transition-state theory on rev-vdW-DF2//r²SCAN+rVV10 predicts that Mo(CO)6 adsorbed on a full inhibitor layer of butanal (bound by butanal → C4H8O*; 0.9 per nm²) on a-Si3N4 surface bearing 4.3 NH2 groups and 4.3 NH groups per nm² (1.16 nm² supercell, gas pressure 10 Pa) (remark: not checked against measurements; one patch of a glass that a learned potential made; the slab has a lower form; with estimated vibrations) has a log10 θ_mol,eq (fractional, non-reactive) at 250 °C of -8.9.

transition-state theory on rev-vdW-DF2//r²SCAN+rVV10 predicts that RuO4 adsorbed on a full inhibitor layer of (dimethylamino)dimethyl(octyl)silane (bound by SiMe2(nOct)(NMe2) → SiC12H28N* + ½ H2; 1.3 per nm²), less one molecule per cell, on Cu (111), bare (1.48 nm² supercell, gas pressure 10 Pa) (remark: not checked against measurements; with estimated vibrations) has a log10 θ_mol,eq (fractional, non-reactive) at 250 °C of 0.0.

transition-state theory on ωB97M-V//r²SCAN+rVV10 predicts that SiHCl3 adsorbed on Si0.5Ge0.5(100)-(2×1), with one H on each dimer atom (1.22 nm² cell, gas at 10 Pa) (remark: not checked against measurements; one random arrangement of the alloy) has a log10 θ_mol,eq (fractional, non-reactive) at 250 °C of -8.8.

transition-state theory on HSE06-D3(BJ)//r²SCAN+rVV10 predicts that tricarbonyl(2,3-dimethylbutadiene)ruthenium adsorbed on a full inhibitor layer of (dimethylamino)trimethylsilane (bound by SiMe3(NMe2) + H* → SiC3H9* + C2H7N; 2.8 per nm²) on amorphous SiO2 with 4.1 OH/nm² (1.45 nm² supercell, gas pressure 10 Pa) (remark: not checked against measurements; one patch of a glass that a learned potential made; the slab has a lower form; with estimated vibrations) has a log10 θ_mol,eq (fractional, non-reactive) at 250 °C of -9.5.